PBE+U gives Cu2Cr3GaO8 [R-3m] a cell volume per atom of 10.8 Å³ per atom.